DFT results

Cs2PbO3 (space group Cmcm, orthorhombic), valence-band holes / r2SCAN + spin-orbit coupling (remark: The holes are so heavy that they may hop rather than move in bands, which the calculation assumes) / thermopower at 900 K for a doping level of 1e+18 cm⁻³ 879 uV/K / thermopower at 900 K for a doping level of 1e+19 cm⁻³ 681 uV/K / thermopower at 900 K for a doping level of 1e+20 cm⁻³ 483 uV/K / thermopower at 900 K for a doping level of 1e+21 cm⁻³ 287 uV/K
Li3In2(PO4)3 (space group R-3), electrons / HSE06 + spin-orbit coupling / thermopower at 900 K for a doping level of 1e+18 cm⁻³ -563 uV/K / thermopower at 900 K for a doping level of 1e+19 cm⁻³ -366 uV/K / thermopower at 900 K for a doping level of 1e+20 cm⁻³ -179 uV/K
Cs2PdF6 (space group Fm-3m), holes / HSE06 + spin-orbit coupling (remark: The holes are so heavy that they may hop rather than move in bands, which the calculation assumes) / thermopower at 900 K for a doping level of 1e+18 cm⁻³ 928 uV/K / thermopower at 900 K for a doping level of 1e+19 cm⁻³ 730 uV/K / thermopower at 900 K for a doping level of 1e+20 cm⁻³ 532 uV/K / thermopower at 900 K for a doping level of 1e+21 cm⁻³ 332 uV/K
BaAl(BO3)F2 (barium aluminum borate difluoride) (space group P63/m, hexagonal), valence-band holes / HSE06 + spin-orbit coupling (remark: The holes are so heavy that they may hop rather than move in bands, which the calculation assumes) / thermopower at 900 K for a doping level of 1e+18 cm⁻³ 882 uV/K / thermopower at 900 K for a doping level of 1e+19 cm⁻³ 684 uV/K / thermopower at 900 K for a doping level of 1e+20 cm⁻³ 485 uV/K / thermopower at 900 K for a doping level of 1e+21 cm⁻³ 286 uV/K
ordered Sr0.5Ca0.5O2 (space group C2/m, monoclinic), valence-band holes / r2SCAN + spin-orbit coupling / thermopower at 900 K for a doping level of 1e+18 cm⁻³ 836 uV/K / thermopower at 900 K for a doping level of 1e+19 cm⁻³ 638 uV/K / thermopower at 900 K for a doping level of 1e+20 cm⁻³ 439 uV/K / thermopower at 900 K for a doping level of 1e+21 cm⁻³ 242 uV/K
Cu2O (red copper oxide) (space group P21/m, monoclinic), n-type conduction / r2SCAN + spin-orbit coupling (remark: The undoped crystal's own electrons and holes change the coefficient by 10 μV/K or more up to 10¹⁹ per cm³ at 300 K, up to 10¹⁹ at 600 K and up to 10²⁰ at 900 K, and the second set's often at heavier doping and lower temperature too. Those values, of which some even have their sign reversed, hang on the overlap, and on giving electrons and holes the same relaxation time. r2SCAN can close a real gap. HSE06 gives these bands a gap of 0.35 eV) / thermopower at 900 K for a doping level of 1e+18 cm⁻³ -12 uV/K / thermopower at 900 K for a doping level of 1e+19 cm⁻³ -15 uV/K / thermopower at 900 K for a doping level of 1e+20 cm⁻³ -41 uV/K / thermopower at 900 K for a doping level of 1e+21 cm⁻³ -80 uV/K
MgHgZn2Se4 (space group I-42m, tetragonal), valence-band holes / r2SCAN + spin-orbit coupling / thermopower at 900 K for a doping level of 1e+18 cm⁻³ 700 uV/K / thermopower at 900 K for a doping level of 1e+19 cm⁻³ 503 uV/K / thermopower at 900 K for a doping level of 1e+20 cm⁻³ 310 uV/K / thermopower at 900 K for a doping level of 1e+21 cm⁻³ 146 uV/K
gamma-Cu3SbS3, valence-band holes / HSE06 + spin-orbit coupling / thermopower at 900 K for a doping level of 1e+18 cm⁻³ 747 uV/K / thermopower at 900 K for a doping level of 1e+19 cm⁻³ 549 uV/K / thermopower at 900 K for a doping level of 1e+20 cm⁻³ 352 uV/K / thermopower at 900 K for a doping level of 1e+21 cm⁻³ 164 uV/K
MoO3 (space group P4/nmm), holes / HSE06 + spin-orbit coupling / thermopower at 900 K for a doping level of 1e+18 cm⁻³ -258 uV/K / thermopower at 900 K for a doping level of 1e+19 cm⁻³ 394 uV/K / thermopower at 900 K for a doping level of 1e+20 cm⁻³ 346 uV/K / thermopower at 900 K for a doping level of 1e+21 cm⁻³ 151 uV/K
α-thorium diphosphate, n-type conduction / r2SCAN + spin-orbit coupling (remark: The electrons are so heavy that they may hop rather than move in bands, which the calculation assumes) / thermopower at 900 K for a doping level of 1e+18 cm⁻³ -1007 uV/K / thermopower at 900 K for a doping level of 1e+19 cm⁻³ -810 uV/K / thermopower at 900 K for a doping level of 1e+20 cm⁻³ -612 uV/K / thermopower at 900 K for a doping level of 1e+21 cm⁻³ -420 uV/K
NaZnZr2F11 (space group C2/m, monoclinic), n-type conduction / r2SCAN + spin-orbit coupling (remark: The electrons are so heavy that they may hop rather than move in bands, which the calculation assumes) / thermopower at 900 K for a doping level of 1e+18 cm⁻³ -803 uV/K / thermopower at 900 K for a doping level of 1e+19 cm⁻³ -604 uV/K / thermopower at 900 K for a doping level of 1e+20 cm⁻³ -405 uV/K / thermopower at 900 K for a doping level of 1e+21 cm⁻³ -200 uV/K
SnHPO3 (stannous phosphite) (space group Cc, monoclinic), n-type conduction / HSE06 + spin-orbit coupling / thermopower at 900 K for a doping level of 1e+18 cm⁻³ -790 uV/K / thermopower at 900 K for a doping level of 1e+19 cm⁻³ -592 uV/K / thermopower at 900 K for a doping level of 1e+20 cm⁻³ -394 uV/K / thermopower at 900 K for a doping level of 1e+21 cm⁻³ -198 uV/K
SrTaF7 (space group P21/m), holes / HSE06 + spin-orbit coupling (remark: The holes are so heavy that they may hop rather than move in bands, which the calculation assumes) / thermopower at 900 K for a doping level of 1e+18 cm⁻³ 857 uV/K / thermopower at 900 K for a doping level of 1e+19 cm⁻³ 659 uV/K / thermopower at 900 K for a doping level of 1e+20 cm⁻³ 461 uV/K / thermopower at 900 K for a doping level of 1e+21 cm⁻³ 265 uV/K
YRh3Si2 (space group Imma, orthorhombic), valence-band holes / r2SCAN + spin-orbit coupling (remark: The undoped crystal's own electrons and holes change the coefficient by 10 μV/K or more up to 10²¹ per cm³ at 300 K, up to 10²¹ at 600 K and up to 10²¹ at 900 K, and the second set's often at heavier doping and lower temperature too. Those values hang on the overlap, and on giving electrons and holes the same relaxation time) / thermopower at 900 K for a doping level of 1e+18 cm⁻³ 15 uV/K / thermopower at 900 K for a doping level of 1e+19 cm⁻³ 15 uV/K / thermopower at 900 K for a doping level of 1e+20 cm⁻³ 15 uV/K / thermopower at 900 K for a doping level of 1e+21 cm⁻³ 20 uV/K
ZrSnF6 (space group Fm-3m), electrons / r2SCAN + spin-orbit coupling / thermopower at 900 K for a doping level of 1e+18 cm⁻³ -778 uV/K / thermopower at 900 K for a doping level of 1e+19 cm⁻³ -579 uV/K / thermopower at 900 K for a doping level of 1e+20 cm⁻³ -381 uV/K / thermopower at 900 K for a doping level of 1e+21 cm⁻³ -185 uV/K
Sc2GeO5 (space group C2/c, monoclinic), n-type conduction / HSE06 + spin-orbit coupling / thermopower at 900 K for a doping level of 1e+18 cm⁻³ -604 uV/K / thermopower at 900 K for a doping level of 1e+19 cm⁻³ -407 uV/K / thermopower at 900 K for a doping level of 1e+20 cm⁻³ -219 uV/K / thermopower at 900 K for a doping level of 1e+21 cm⁻³ -81 uV/K
BaSrTi2O6 (space group I4mm), electrons / r2SCAN + spin-orbit coupling / thermopower at 900 K for a doping level of 1e+18 cm⁻³ -684 uV/K / thermopower at 900 K for a doping level of 1e+19 cm⁻³ -486 uV/K / thermopower at 900 K for a doping level of 1e+20 cm⁻³ -293 uV/K / thermopower at 900 K for a doping level of 1e+21 cm⁻³ -135 uV/K
YGaO3 (space group C2/c, monoclinic), n-type conduction / HSE06 + spin-orbit coupling / thermopower at 900 K for a doping level of 1e+18 cm⁻³ -526 uV/K / thermopower at 900 K for a doping level of 1e+19 cm⁻³ -330 uV/K / thermopower at 900 K for a doping level of 1e+20 cm⁻³ -149 uV/K
Na2Mg(SO3)2·2H2O (space group P-1), electrons / HSE06 + spin-orbit coupling / thermopower at 900 K for a doping level of 1e+18 cm⁻³ -691 uV/K / thermopower at 900 K for a doping level of 1e+19 cm⁻³ -493 uV/K / thermopower at 900 K for a doping level of 1e+20 cm⁻³ -299 uV/K / thermopower at 900 K for a doping level of 1e+21 cm⁻³ -128 uV/K
Na2Al(OH)4Cl (space group P4/nmm, tetragonal), n-type conduction / HSE06 + spin-orbit coupling / thermopower at 900 K for a doping level of 1e+18 cm⁻³ -536 uV/K / thermopower at 900 K for a doping level of 1e+19 cm⁻³ -340 uV/K / thermopower at 900 K for a doping level of 1e+20 cm⁻³ -157 uV/K
YHfSbO6 (space group P-31c, trigonal), valence-band holes / HSE06 + spin-orbit coupling (remark: The holes are so heavy that they may hop rather than move in bands, which the calculation assumes) / thermopower at 900 K for a doping level of 1e+18 cm⁻³ 884 uV/K / thermopower at 900 K for a doping level of 1e+19 cm⁻³ 686 uV/K / thermopower at 900 K for a doping level of 1e+20 cm⁻³ 488 uV/K / thermopower at 900 K for a doping level of 1e+21 cm⁻³ 288 uV/K
chalcopyrite-type NaPN2, valence-band holes / HSE06 + spin-orbit coupling / thermopower at 900 K for a doping level of 1e+18 cm⁻³ 881 uV/K / thermopower at 900 K for a doping level of 1e+19 cm⁻³ 683 uV/K / thermopower at 900 K for a doping level of 1e+20 cm⁻³ 484 uV/K / thermopower at 900 K for a doping level of 1e+21 cm⁻³ 286 uV/K
CaAl2Si2 (space group P-3m1, trigonal), n-type conduction / HSE06 + spin-orbit coupling / thermopower at 900 K for a doping level of 1e+18 cm⁻³ -51 uV/K / thermopower at 900 K for a doping level of 1e+19 cm⁻³ -54 uV/K / thermopower at 900 K for a doping level of 1e+20 cm⁻³ -79 uV/K / thermopower at 900 K for a doping level of 1e+21 cm⁻³ -74 uV/K
Mg6HfO8 (space group Fm-3m, cubic), valence-band holes / HSE06 + spin-orbit coupling / thermopower at 900 K for a doping level of 1e+18 cm⁻³ 859 uV/K / thermopower at 900 K for a doping level of 1e+19 cm⁻³ 660 uV/K / thermopower at 900 K for a doping level of 1e+20 cm⁻³ 462 uV/K / thermopower at 900 K for a doping level of 1e+21 cm⁻³ 263 uV/K